DFT results

We ran HSE06 on ordered Al0.3In0.5Ga0.2As (space group No. 6) (remark: doubtful: it includes the strain energy of another functional's geometry) and found that its energy of mixing from In4GaAs5 and Al4GaAs5 in the Cm structure is 4.785 meV/atom.